We ran r2SCAN+rVV10 on non-crystalline Al–Y–O (26.4 at.% Al, 13.6 at.% Y and 60 at.% O) (remark: a learned potential made the glass; this method failed its lab check; its conductivities tend to be low) and found that its Allen-Feldman thermal conductivity at room temperature is 1.05 W/(m·K) and its thermal diffusivity α at room temperature is 0.445 mm²/s. When non-crystalline Si–Mg–O (22.8 at.% Si, 15.8 at.% Mg and 61.4 at.% O) is calculated with r2SCAN+rVV10 (remark: a learned potential made the glass; this method failed its lab check; its conductivities tend to be low), the Allen-Feldman thermal conductivity at room temperature is 1.02 W/(m·K) and the thermal diffusivity α at room temperature is 0.485 mm²/s.